With SevenNet-0 (machine-learned potential), we obtain for neutral vanadium on the Pt site (site 5 of 5) in VMoPt₁₄ [P4/mmm, no. 123] (32-atom cell, from the pure elements) a formation energy of -1.57 eV.
With SevenNet-0 (machine-learned potential), we obtain for a Vac_Rh× center (next to 10 Rh and 2 Ru) in Ru₅Rh₇ [P2/m, no. 10] (24-atom cell, Ru-rich) a formation energy of 1.19 eV.
With PET-OMat-S (machine-learned potential), we obtain for a neutral Ni vacancy in NbCoNiAl [F-43m] (32-atom cell, from the pure elements) a formation energy of 0.78 eV.
Calculations on a Sc_Ni× center in ScNi₂P₂ [I4/mmm, no. 139] (25-atom cell, from the pure elements) with DFT (LDA) (remark: doubtful: it includes the strain energy of another functional's geometry) yield a formation energy of 1.50 eV.
With DFT (r2SCAN), we obtain for a Vac_Sb× center (site 3 of 3) in Ga₆AlSb₇ [R3, no. 146] (28-atom cell, from the pure elements) a formation energy of 3.54 eV.
Calculations on a neutral Rh-on-Mg antisite in MgFeRhPt [F-43m] (32-atom cell, from the pure elements) with DFT-PBEsol yield a formation energy of 1.53 eV.
Calculations on a Uᵢ× center in UAl₃ [Pm3̄m, no. 221] (32-atom cell, U-rich) with SevenNet-l3i5 (machine-learned potential) yield a formation energy of 0.13 eV.
Calculations on a Vac_Mo× center in MoRh₂ [Cmcm, no. 63] (36-atom cell, Rh-rich) with DFT (r2SCAN) yield a formation energy of 2.70 eV.
Calculations on a Cd_Zn× center (next to 1 S and 3 Se) in Cd₂ZnSSe₂ [P3m1, no. 156] (36-atom cell, from the pure elements) with r2SCAN+SOC (remark: doubtful: it includes the strain energy of another functional's geometry) yield a formation energy of 0.11 eV.
Calculations on a Vac_Pb× center (site 2 of 2) in Pb₂TiSnO₆ [R3, no. 146] (30-atom cell, from the pure elements) with DFT-PBEsol yield a formation energy of 3.91 eV.
Calculations on a neutral Rh-on-Co antisite in Rh2CoAl4 [P4/mmm] (28-atom cell, from the pure elements) with DFT-PBEsol yield a formation energy of -0.97 eV.
With DFT-PBEsol, we obtain for a Zn_Mg× center in ordered Mg₀.₂Zn₀.₈ [C2/m, no. 12] (30-atom cell, Zn-rich) a formation energy of 0.23 eV.